Simulation summary

MACE-MPA-0 (machine-learned potential) predicts that Li substituting for Pd (next to 4 La and 8 Pd) in tetragonal LaPd6Bi (P4/mmm, No. 123) (1-in-24 replacement) has a substitutional energy of 0.7 eV.
DFT (r2SCAN) predicts that As substituting for Pd in pyrite-type PdSe2 (1-in-8 replacement) has an average DOS within approximately ±0.4 eV of the Fermi level of 0.527 states/eV per atom.
DFT-PBEsol gives a neutral C interstitial in Hf4Al3 (Cmmm) (28-atom cell, Al-rich) (remark: doubtful) an energy of formation of 1.3 eV.
DFT (r2SCAN) gives a (010) slab of monoclinic Y5HfN6 (C2/m, No. 12) (film thickness 5.1 Å) a work function of 2.3 eV.